Task: estimate the WC result for ZnBaGe2O6 [R-3, #148].
Answer: lowest optical phonon at the zone centre (negative if imaginary) 64.16 cm⁻¹